According to r2SCAN, the (101) surface of SrZn4 (I4/mmm) has a surface energy of 0.99 J/m².
At the r2SCAN+rVV10 level, the (10-1) surface of Pb2AcIBrF5 (C2) shows a surface energy of 0.53 J/m².
According to r2SCAN+rVV10, the (101) surface plane of tetragonal Cd$_{29}$In$_{2}$Se$_{24}$S$_{8}$ (P$\bar{4}$2m, tetragonal) has a surface energy of 0.52 J/m².
According to r2SCAN, the (0001) surface plane of hexagonal CaY$_{3}$CuAu$_{3}$Si$_{4}$ (P6$_{3}$/mmc, hexagonal) has a surface energy of 1.59 J/m².
At the r2SCAN level, the (010) surface of MgTiN2 (Pmc21) shows a surface energy of 1.09 J/m².
According to r2SCAN, the (021) surface plane of orthorhombic NbMoN$_{3}$ (Cmcm, orthorhombic) has a surface energy of 1.71 J/m².
According to r2SCAN+rVV10, the (001) surface plane of monoclinic BaCuN (C2/c, monoclinic) (same orientation, cut at a different position) has a surface energy of 0.88 J/m².
According to r2SCAN, the (111) surface plane of orthorhombic Th$_{4}$Mg$_{3}$Si$_{2}$ (Amm2, orthorhombic) has a surface energy of 0.89 J/m².